Compound & Space group & System & Theory & Result \\
\hline
rock salt CTa & No. 225 & ε$_{biax}$ = -3.6% in the (111) plane & GW (G0W0@PBEsol) & DOS within ~0.2 eV of E$_{F}$ 0.279 states/eV per atom; mean Fermi speed 10.49 10⁵ m/s \\
UFe2Si2 & I4/mmm & - & DFT-PBEsol & DOS within ~0.2 eV of E$_{F}$ 0.800 states/eV per atom; spin polarisation near the Fermi level -9.44 %; maximum spin magnetic moment on a single atom 0.418 μB \\
MgNbNi$_{2}$ & No. 225 & - & HISS & DOS within ~0.2 eV of E$_{F}$ 0.733 states/eV per atom; mean Fermi speed 3.942 10⁵ m/s \\
CIn$_{2}$Sc$_{2}$ & No. 166 & - & DFT-r2SCAN & DOS within ~0.2 eV of E$_{F}$ 0.451 states/eV per atom \\
PdSi$_{2}$ & No. 139 & - & DFT-PBEsol & DOS within ~0.2 eV of E$_{F}$ 0.482 states/eV per atom; mean Fermi speed 6.632 10⁵ m/s; ΔE relative to C2/m 209.5 meV atom⁻¹ \\
Ni$_{6}$TaV & No. 25 & - & BLYP & DOS within ~0.2 eV of E$_{F}$ 0.747 states/eV per atom \\
Pt$_{3}$Sc$_{4}$Zn & No. 123 & ε$_{biax}$ = +0.8% in the (001) plane & DFT-r2SCAN & DOS within ~0.2 eV of E$_{F}$ 0.473 states/eV per atom; average in-plane stress (tensile positive) 1.621 GPa \\
Hf$_{3}$RhSb$_{2}$Zr$_{3}$ & No. 189 & - & DFT (LDA) & DOS within ~0.2 eV of E$_{F}$ 0.745 states/eV per atom \\